Calculated properties

## Cu4 Sb1 Sn1 (#99)
DFT (PBEsol) results
bulk elastic modulus: 109 GPa